formula, system, theory, remark, result
hydroxylated bixbyite In2O3(111) surface with 3.4 bridging OH groups per nm², "O atom (in ClMoO2; bonded to Mo, and to In of the surface; one of 2 alike) of the adsorbed product of the step O-H* + MoO2Cl2 → O-MoO2Cl* + HCl, areal coverage of 0.56 per square nanometer", HSE06 ΔSCF on r2SCAN+rVV10 geometries, "not checked against measurements; the product may have lower forms; less sure, as electrons probably drifted into a level that the hole pulls down", ΔEB(O 1s) relative to Mo-bonded O in MoO2Cl2 gas -2.48 eV
gaseous Mg(acac)2(OH2), acac: acetylacetonato, PBE0-D3(BJ), -, shortest Mg-O bond length (center to ligand) 1.968 angstrom; longest center-to-ligand Mg-O distance 2.122 angstrom; central Mg atomic charge from intrinsic atomic orbitals 1.65 e; QTAIM atomic charge q(Mg) at the central atom 1.77 e
"Ge(111), with one H on each top Ge atom", "etch step (*Ge)GeI3 → *GeI + GeI2(g) (GeI2 leaving), 1.25 nm² cell", transition-state theory on r2SCAN+rVV10, this method missed its lab check on barriers, log10(k/s⁻¹) for barrier crossing at 25 °C -2.8; log10(k/s⁻¹) for barrier crossing at 250 °C 3.9; log10(k/s⁻¹) for barrier crossing at 600 °C 7.4
reaction [Hf(OH)4(H2O)2] + C2H4O2 ⇌ [Hf(C2H3O2)(OH)3(H2O)2] + H2O in aqueous solution, "ligand, in any protonation state: acetate", LC-ωPBE-D3(BJ)/SMD//B3LYP-D4 with no outer waters, "not checked against measurements, and ωB97M-V/SMD's mean absolute error on binding constants is 8.1 log units", base-10 logarithm of the equilibrium constant at 25 °C 5.8
bare Cu(111) surface, "reaction [C6H6N]* + Hf(MeCp)2Me(OMe) → Me* + [C6H6N]Hf(MeCp)2(OMe) (Hf(MeCp)2Me(OMe) = methoxo(methyl)bis(methylcyclopentadienyl)hafnium) at a full inhibitor layer of aniline (bound by aniline → C6H6N* + ½ H2; 5.4 per nm²), less one molecule per cell,, in-plane cell area 1.48 nm²", optB88-vdW//r2SCAN+rVV10, "not checked against measurements; a surface atom is drawn up, over an unknown barrier; the separated products may be too high", ΔEr for non-interacting reactants going to non-interacting products 1.48 eV
"aqueous etch step in which H2O, aided by the H2PO4⁻ ion, breaks the Si-O bond of the SiO2 model cluster Si(OSiH3)(OH)2-OSiH3", "associative pathway, 3 additional explicit waters, etchant concentration 1 mol/L", ωB97M-V/SMD//B3LYP-D4, this method missed its lab check, "ΔE_elec of the reactant complex vs. separated reactants -54.9 kJ/mol; electronic energy of the first transition state (Si-O bond formation) relative to the separated reactants -12.2 kJ/mol; electronic energy of formation of the first intermediate (adduct) from the isolated reactants -22.9 kJ/mol; electronic energy change from the isolated reactants to transition state 2 (hydrogen transfer) -9.7 kJ/mol; ΔE_elec of INT2 (adduct) vs. separated reactants -15.7 kJ/mol; electronic energy at the third saddle point (breaking Si···O bond, transfer of H) with the separated reactants taken as zero 5.5 kJ/mol"
amorphous oxide of In and Zn in the atomic ratio 1:3, "O atom (neighbours Zn at 1.93 Å (which has 3 O), Zn at 2.00 Å (4 O), In at 2.09 Å (5 O), In at 2.13 Å (6 O); 2.77 Å from the defect) at an O vacancy holding one H (charge +1; as H on metal; the missing O was bonded to 2 In and 2 Zn; nearest metals Zn at 1.8 Å, Zn at 2.3 Å, In at 2.5 Å, In at 2.6 Å and Zn at 2.8 Å)", HSE06 on r2SCAN geometries, such values missed their lab check; a learned potential made the glass, ¹⁷O quadrupole coupling C_Q (eQV_zz/h) 4.24 MHz; quadrupolar asymmetry 0.32
the first transition state in the aqueous oxidation of the Si-Si bond of Si(SiH3)2(OH)-SiH3 (a cluster model of silicon) by H2O2 with F⁻, "3 further explicit waters, etchant at 1 mol/L, its parts already together, multistep oxidation; at this point: Si-O forms and H transfer", B3LYP-D4/C-PCM, -, Si–Si_LG distance (LG: leaving group) 2.344 angstrom; imag. freq. (abs. value) 293 cm^-1
gas-phase dissociative ionization e⁻ + ZnMe(OiPr) → Zn(OiPr) + CH3⁺ + 2 e⁻, -, r2SCAN-D4//ωB97X-D3(BJ), not checked against measurements, "Eth (thermochemical, 0 K) 13.14 eV"
gas-phase ion-pair dissociation e⁻ + GeHF2 → GeHF⁺ + F⁻ + e⁻, -, ωB97M-V//ωB97X-D3(BJ), not checked against measurements, "Eth (thermochemical, 0 K) 10.16 eV"
Ni_2 on clean GaAs(110), "most stable structure found, including reactions with the surface", r2SCAN+rVV10, "an atom lies within the surface; it reacts with the surface, and a lower structure may well be missing", "minimum intra-cluster Ni-Ni bond length 2.94 angstrom; shortest adsorbate–As(surface) distance 2.28 angstrom; total Bader charge of the cluster -0.09 e; cluster-projected net spin moment, Hirshfeld scheme 0.0 μB; E_adh (vs. isolated cluster at its as-adsorbed geometry, positive if bound) 6.30 eV"
Cl_O defect in a-In-Ga-Zn-O with a cation ratio of In:Ga:Zn = 1:3:2, "EF at the conduction band edge, referenced to half the total energies of Cl2 and O2", HISS, "a learned potential made the glass; not checked against measurements; some of its traps are shallow in r2SCAN, and may ionise in a larger cell", "σ(E_f) over sites, q = -1 0.59 eV"
gaseous MnOBr, name: bromooxomanganese, binary-encounter-Bethe (BEB) theory on Hartree-Fock orbitals with an ωB97M-V threshold, not checked against measurements; its ionization threshold is unsure; Hartree-Fock's electronic state may differ from DFT's; spin-contaminated, Maxwellian-averaged ionization rate coefficient at an electron temperature of 2 eV 2.2e-16 m³/s; Maxwellian-averaged ionization rate coefficient at an electron temperature of 3 eV 1.9e-15 m³/s; Maxwellian-averaged ionization rate coefficient at an electron temperature of 5 eV 1.2e-14 m³/s; Maxwellian-averaged ionization rate coefficient at an electron temperature of 10 eV 6.1e-14 m³/s
"aqueous conversion of [Co(C2H2O2S)(H2O)4] (octahedral, quartet, ligand bound by 1 carboxyl O and 1 thiol S) to [Co(C2H2O2S)(H2O)2] (tetrahedral, quartet, ligand bound by 1 carboxyl O and 1 thiol S)", "balanced by liquid water; ligand, in any protonation state: thioglycolate", r2SCAN-D4/SMD//B3LYP-D4 with no outer waters, not checked against measurements, standard-state Gibbs free energy change (25 °C) 1.6 kJ/mol
"SiMe3(NEt2) adsorbed on Ru(0001), with a full layer of H in fcc hollows", "molecular adsorption, coverage 0.99 nm⁻²", r2SCAN+rVV10, "at best metastable, as a reacted form is lower in r2SCAN+rVV10", sum of the net atomic Bader charges over the adsorbate 0.06 e; adsorbate-induced work function change -0.46 eV
the aqueous oxidation of the Ge-Si bond of GeH(OH)2-SiH3 (a cluster model of SiGe) by H2O2, "3 further explicit waters, etchant at 1 mol/L, multistep oxidation", ωB97M-V/SMD//B3LYP-D4, "this method missed its lab check; no saddle was found, so a constrained structure stands in for it", Gibbs energy ΔG of transition state 3 (silicon–oxygen bond formation) at 25 °C with respect to the reactants at infinite separation 38.0 kJ/mol